Simulation summary

The (11-20) surface of In4AlPAs4 in R3m (6.4 Å film) was studied in DFT (PBE), where its average nearest-neighbor distance equals 2.576 Å, its film thickness (nucleus to nucleus) equals 4.921 Å and its min. internuclear distance equals 2.446 Å. Within DFT (PBEsol), the (100) surface of Co2Si in Pnma (4.8 Å film) is found to have an average nearest-neighbor distance of 2.271 Å, a film thickness (nucleus to nucleus) of 3.926 Å and a min. internuclear distance of 2.252 Å. A film, in (100) orientation, of gallium antimonide (approximately 11 Å thick, with Bi on the outermost Sb sites) was studied in rev-vdW-DF2, where its average nearest-neighbor distance equals 2.889 Å, its height difference Δz between the highest and lowest atoms equals 9.582 Å and its first-neighbor distance from a substitutional site to the film's host atoms equals 2.929 Å. Within DFT (PBEsol), a thortveitite-type cadmium pyroarsenate(110) slab in No. 12 (thickness t = 5.5 Å) is found to have an average nearest-neighbor distance of 1.800 Å, a film thickness (nucleus to nucleus) of 4.450 Å and a min. internuclear distance of 1.695 Å.